formula	symmetry	case	theory	remark	result
amorphous-phase In2O3	-	O atom (neighbours In at 2.13 Å (which has 4 O), In at 2.16 Å (6 O), In at 2.19 Å (5 O); 2.75 Å from the defect) at interstitial H (charge -1; as H on metal; nearest metals In at 1.8 Å, In at 2.0 Å, In at 3.1 Å, In at 3.2 Å and In at 3.2 Å)	HSE06 ΔSCF on r²SCAN geometries	not checked against measurements; a learned potential made the glass; usually not the lowest form at this charge; without the cell's charged background, about 0.2 eV higher per unit of positive charge	core-level O 1s binding-energy shift (relative to its element's mean in the defect-free film) -0.74 eV
V adatom/4H-SiC(0001):H (one H on each outermost Si)	-	-	transition-state theory on rev-vdW-DF2 with r²SCAN+rVV10's prefactor	the same calculation in r2SCAN+rVV10 missed its lab check on barriers	rate per path of hopping in the easiest direction (25 °C) 3.1e+09 s⁻¹; rate per path of hopping in the easiest direction (100 °C) 1.4e+10 s⁻¹; rate per path of hopping in the easiest direction (250 °C) 8.2e+10 s⁻¹; rate per path of hopping in the easiest direction (400 °C) 2.2e+11 s⁻¹
amorphous In-Ga-Zn-O (In:Ga:Zn = 1:3:6)	-	Ga atom (with a share of the trapped electrons; neighbours O at 1.86, 1.87 and 1.87 Å; nearest metal Zn at 2.61 Å; 1.63 Å from the defect) at an O vacancy (charge 0; the missing O was bonded to 1 Ga and 3 Zn; nearest metals Ga at 1.6 Å, Zn at 1.7 Å, Zn at 1.8 Å, Zn at 2.7 Å and Zn at 3.0 Å)	HSE06 on r²SCAN geometries	such values missed their lab check; a learned potential made the glass; the sign means little, as η is near 1	quadrupole coupling C_Q of ⁷¹Ga -5.9 MHz; field-gradient asymmetry η 0.98
diamond cubic Si	Fd-3m	Bi on Si's site next to Te on Si's site, net spin 1 μB at charge +2 and 0 μB at charge +1	HISS	one charge is never the lowest (negative U); it has rearranged away from the named sites; the pair isn't bound at some charges; other motions may carry the capture; one vibration describes it poorly; such barriers missed their lab check, and real ones can be far lower	Marcus capture barrier (electron capture at charge +2) 0.20 eV
reaction of Si(CH3)3(OH) with H2O to form Si(CH3)2(OH)2 and CH4 in the gas phase	-	-	ωB97X-D3(BJ)	-	activation entropy at 298 K and 1 bar (from separated reactants, singlet path) -167.9 J/(mol K); zero-point contribution to the activation enthalpy (from separated reactants, singlet path) 3.0 kJ/mol
bare (100) facet of MgO	-	ligand transfer O* + WOF4 → O-WOF3* + F*, which hands F to a top Mg atom (originally bonded to 5 O), simulation cell with a 1.41 nm² cross-section parallel to the surface	r²SCAN+rVV10	the saddle may be that of another motion	Bader charge of the reacting Mg atom at the transition state 1.76 e; Bader charge of the reacting O atom at the transition state -1.35 e; Bader charge of the reacting W atom at the transition state 3.12 e; Bader charge of the reacting F atom at the transition state -0.91 e
AlAs (F-43m) with S on 3.12% of the As sites (6.8×10²⁰ cm⁻³)	-	periodic array of neutral dopants, at the undoped r2SCAN lattice, no spin-orbit coupling	LAK on r²SCAN geometries	the same calculation in HSE06 missed its lab check	optical effective mass (undoped host with as many electrons in rigid bands) 0.432 m_e; unscreened plasma energy (undoped host with as many electrons in rigid bands) 1.48 eV
gaseous InMe(iBu)	-	name: isobutyl(methyl)indium	binary-encounter-Bethe (BEB) theory on G0W0 levels//ωB97X-D3(BJ)	not checked against measurements	electron energy at the peak of the ionization cross section 70 eV
interstitial fluorine in amorphous indium gallium zinc oxide (In:Ga:Zn = 2:3:1)	-	site where it relaxes to a fluoride ion in charge state -1, F coordinated to two In atoms at 2.12 and 2.17 Å, E_F at the CBM, relative to ½F2	HISS	a learned potential made the glass; not checked against measurements; one site in one model; includes a lasting rearrangement of the glass	formation energy (charge -1) -3.19 eV
As vacancy with added Cl near the Al2O3/As-terminated In0.5Ga0.5As(001) interface	-	1.1 Å deep in In0.5Ga0.5As, interface 1, top As-terminated In0.5Ga0.5As(001)/Al2O3 interface	DFT-r2SCAN	one site in one model; includes a wider rearrangement of the stack; its depth differs with its charge; not checked against measurements	binding energy (positive if bound) relative to a free Cl atom (charge 0 before and after) 3.98 eV
hydroxylated anatase TiO2(001) at a terminal OH coverage of 4.7 nm⁻²	-	Ti atom (in C4H11O3Ti; bonded to 3 O, and to 2 O of the surface) of the adsorbed product of the step O-Ti(OEt)3* + H2O → O-Ti(OH)(OEt)2* + EtOH (earlier: Ti(OEt)4 monomer binds at O-H and loses OEt as EtOH), 0.78 nm⁻² coverage	PBEsol ΔSCF on r²SCAN+rVV10 geometries	its lab check passed, but had no case like this; the real surface's full reconstruction is left out; the product may have lower forms; less sure for a transition metal in a compound	core-level Ti 2p3/2 binding-energy shift (relative to the substrate's own line) -0.59 eV
the reaction Ir(MeCp)(chd)(g) + 9/4 N2H4(g) → Ir(s) + C6H6(g) + 9/2 HCN(g) + 15/4 H2(g) + 3/2 CH4(g)	-	chd: 1,3-cyclohexadiene	ωB97M(2) with measured sublimation enthalpies	the same calculation in ωB97M-V missed its lab check	reaction enthalpy at 298 K 2.27 eV
amorphous In-Ga-Zn-O (In:Ga:Zn = 3:1:2)	-	O atom (bonded to 1 In, 1 Ga and 1 Zn; 2.91 Å from the defect) at an O vacancy holding one H (charge -1; as H on metal; the missing O was bonded to 1 In and 3 Zn; nearest metals Zn at 1.7 Å, Zn at 1.9 Å, In at 2.0 Å, Zn at 2.1 Å and Zn at 3.3 Å)	LAK on r²SCAN geometries	such values missed their lab check; a learned potential made the glass; it may ionize in a larger cell; metals trap two of the electrons, and in HSE06 such forms are almost never as stable as charge +1	quadrupole coupling C_Q of ¹⁷O 5.46 MHz
aqueous [TiF2(OH)(H2O)3] complex	-	doublet state, octahedral geometry	ωB97M-V/SMD//B3LYP-D4 with no outer waters	-	Wiberg bond order from Ti to F 0.61; Wiberg bond order from Ti to hydroxide 0.69; lowest Wiberg bond order from Ti to water 0.20; highest Wiberg bond order from Ti to water 0.32
the reaction AlH(CH3)2* → AlH(CH3)* + CH3* on Al/Sc-terminated Al3Sc(111) precovered with 2.5 Me-amd per nm²	-	2.03 nm² cell, Me-amd: N,N'-dimethylacetamidinate	r²SCAN+rVV10//rev-vdW-DF2	the same calculation in rev-vdW-DF2 missed its lab check on clean surfaces' barriers; the barrier may be too high, as the path starts above the reactants' lowest state; the surface itself rearranges; the layer rearranges into a higher form than its reference, and a lower one may exist	activation barrier from the adsorbed reactant 1.12 eV; reverse activation barrier from the separately adsorbed products 0.84 eV; energy of the transition state relative to the gas-phase reactant -0.78 eV
cubic Nb	Im-3m	single vacancy next to O at an interstitial site (V_Nb–O_i)	RPBE + defect scattering theory	-	residual resistivity in the dilute limit 7.51 μΩ cm per at.%
V_O carrying 2 extra F atoms near the amorphous Al2O3/orthorhombic Hf0.5Zr0.5O2(100) interface	-	d_int = 0.7 Å (in a-Al2O3, from interface #1)	DFT-HSE06	one site in one model; involves a charge at which the stack's own anions bond to each other; this method missed its lab check	transition level above valence band of orthorhombic Hf0.5Zr0.5O2 (+2/0) 1.47 eV
luzonite Ga3AlAs4	P-43m	Ag replacing Al (Ag_Al), atomically ordered alloy	r²SCAN with HSE06 band edges	-	zero phonon line (hole capture at charge -2) 0.84 eV
surface-hydroxylated (0001) α-Al2O3 (areal density of bridging OH = 15.3 nm⁻²)	-	N atom (in a molecule with no bond to the surface; bonded to 2 C and Si; one of 2 alike) of intact adsorbed SiH2(NEt2)2, 0.73 nm⁻² coverage	r²SCAN+rVV10	-	bond length N-C 1.46 Å; bond length N-Si 1.72 Å; height above the adsorbate-free surface's top heavy atom 4.2 Å
bare Ta(110)	-	ordered monolayer of the amine C4H11N (R-NH2 → RNH2*, R = butyl), 5.21 molecules per nm², 2 per cell	optB88-vdW on rev-vdW-DF2 geometries	not checked against measurements	reaction energy per molecule (from the uncoated surface and the gas, negative if favourable) -1.31 eV
parallel bilayer of GaSe-type AlS on PtS2 midway between AbC AbbA and AbC BccB stacking	-	stacking listed bottom to top, anions in uppercase, layers strained to a common in-plane lattice constant	DFT (LDA)	not checked against measurements	energy relative to AbC AbbA stacking 18.45 meV per unit cell; interlayer spacing between the facing atomic planes 3.068 Å; electrostatic potential step (vacuum above minus below) 199.0 mV
clean β-Ga2O3(010) surface	-	surface O atom (bonded to 2 Ga, and to Si of the adsorbate; level with the adsorbate-free surface's top heavy atom) beside reacted SiH4 (split into SiH3 (on O) and H (on Ga)), 0.73 nm⁻² coverage	r²SCAN+rVV10	the surface is metastable, as it has a lower form; other products may be lower	shortest bond length O-Ga 1.96 Å; longest bond length O-Ga 1.99 Å; bond length O-Si (to the adsorbate) 1.67 Å
InGaZnO4	P2/m	N on O's site next to Si on Ga's site, with its cations ordered, on the O site with 2 Ga + 2 Zn neighbours at a mean 2.03 Å, net spin 1 μB at charge +1 and 0 μB at charge 0	DFT-HSE06	such barriers missed their lab check, and real ones can be far lower	classical capture barrier from the configuration-coordinate curves (electron capture at charge +1) 0.01 eV; Marcus capture barrier (electron capture at charge +1) 0.02 eV; classical capture barrier from the configuration-coordinate curves (hole capture at charge 0) 0.06 eV; Marcus capture barrier (hole capture at charge 0) 0.02 eV
Si monovacancy on the Si termination of ThSi2-type LaSi2(101)	-	non-reconstructed surface	RPBE	the same calculation in r2SCAN missed its lab check on pure metals' adatoms; its lowest form is 2 × Si vacancy plus Si adatom; a lower form of the defect may exist; may not be converged with the cell's size; another, rearranged cut of this plane is lower; this ideal face wouldn't be stable in equilibrium	migration barrier (along [010]) 1.18 eV; migration barrier counted from the lowest metastable state on its path (along [010]) 0.96 eV; saddle-point energy relative to the unreconstructed defect (along [010]) 1.07 eV